| compound | symmetry | method | result |
|---|---|---|---|
| LiFeF6 | #102 | r2SCAN+U | magnetic moment at the Fe site 2.51 Bohr magnetons |
| Na2PuO2Cl4 | #12 | r²SCAN | magnetic moment at the Pu site 1.61 Bohr magnetons; magnetic moment at the O site -0.10 Bohr magnetons |
| ScNi2Rh | #123 | r²SCAN | magnetic moment at the Sc site -0.10 Bohr magnetons; magnetic moment at the Ni site 0.57 Bohr magnetons; magnetic moment at the Rh site 0.29 Bohr magnetons |
| K3AmF8 | #139 | r²SCAN | magnetic moment at the Am site 3.80 Bohr magnetons |
| K2Li2US4 | #12 | r²SCAN | magnetic moment at the U site 1.92 Bohr magnetons |
| LaAmS3 | #62 | r²SCAN | magnetic moment at the Am site 5.88 Bohr magnetons |
| Pu3V2N6 | #139 | r²SCAN | magnetic moment at the V site 0.26 Bohr magnetons |
| K5PuO5 | #15 | r2SCAN+U | magnetic moment at the Pu site 2.75 Bohr magnetons |
| Ni8Pt2Ge | C2/m | r²SCAN | magnetic moment at the Pt site 0.28 Bohr magnetons |
| Sr10CuRu4O20 | #87 | r2SCAN+U | magnetic moment at the Cu site 0.69 Bohr magnetons |
| Ba4YbMn3O12 | #166 | r2SCAN+U | magnetic moment at the Yb site -1.08 Bohr magnetons |
| Fe2Co2Ni | #139 | r²SCAN | magnetic moment at the Fe site 3.07 Bohr magnetons; magnetic moment at the Co site 1.98 Bohr magnetons; magnetic moment at the Ni site 0.89 Bohr magnetons |
| BaMg3Au | Pm-3m | r²SCAN | magnetic moment at the Ba site 0.21 Bohr magnetons; magnetic moment at the Au site 0.05 Bohr magnetons |
| CsPu2Br6 | #162 | r2SCAN+U | magnetic moment at the Pu site 5.21 Bohr magnetons |
| NaGdRe4O16·4H2O | #118 | r²SCAN | magnetic moment at the Gd site 6.90 Bohr magnetons |
| CrV2Te3Se | #8 | r²SCAN | magnetic moment at the Cr site 3.27 Bohr magnetons; magnetic moment at the Se site -0.10 Bohr magnetons |